Calculated properties

At the PBEsol+DMFT at 600 K with a fixed double counting level, Li5NiN2 (P6/mmm) (double counting: fixed, bands: pbesol, kelvin: 600) shows a magnetic ions' share of the states at the poorer edge of the gap by DMFT, taken as 0 if there is no gap or a wide band sets it of 51 %.
According to DFT (r2SCAN), Mn3FeGe3 (Cmcm) has a largest atomic moment of 3.55 μB, a magnetisation of 0.85 T, a size of the spin polarisation at Fermi level of 4 % and a lead of parallel spins over the best other order of -13 meV per magnetic atom.
At the DFT (r2SCAN) level, the (01-13) YZnON surface (P3m1) (remark: may be polar) shows a surface energy of 1.18 J/m2.
At the r2SCAN+U level, Y4Co3IO14 (R-3m) shows a formation energy of -2.30 eV/atom.
At the r2SCAN+rVV10 level, Cu3Nb2N3S (P1) shows a density of 6.95 g/cm³, an energy above competing phases of 87 meV/atom, a cohesive energy of 5.48 eV/atom and a states at Fermi level of 0.24 per eV per atom.
According to hybrid DFT (HSE06), GeS2 (I41) has a theoretical band gap of 3.84 eV. Experimentally, GeS2 (phase not stated) has a band gap of 3.4 eV.
At the rev-vdW-DF2 level, Ta2PdSe6 (C2/m) shows a formation energy of -0.68 eV/atom.
At the r2SCAN+U level, Ni3GeO5 (R-3m) shows a formation energy of -1.51 eV/atom.
According to PET-MAD, harmonic, on a structure that the potential relaxed and DFT didn't, Al2ZrS5 (I-4m2) has a lowest optical phonon at Γ (negative if imaginary) by a learned potential of 40 cm⁻¹, a highest phonon at Γ without the LO shift by a learned potential of 490 cm⁻¹, a lowest phonon among the waves that double the cell (negative if imaginary) by a learned potential of 24 cm⁻¹, a most imaginary phonon (negative, or 0 if there is none) by a learned potential of 0 cm⁻¹, a top of the phonon spectrum by a learned potential of 490 cm⁻¹ and a mean phonon frequency by a learned potential of 252 cm⁻¹.
At the DFT (r2SCAN) level, ordered Zr0.5Ti0.5Mn (Fm-3m) shows a largest atomic moment of 3.22 μB, a magnetisation of 0.66 T and a size of the spin polarisation at Fermi level of 63 %.
According to r2SCAN+U, AgV2O5 (Pna2_1) (remark: the magnetic order is undecided) has a magnetic moment of 0.12 μB/atom.
At the DFT (r2SCAN) level, YTiNb (P2_1/m) shows a largest atomic moment of 0.71 μB, a magnetisation of 0.01 T and a size of the spin polarisation at Fermi level of 4 %.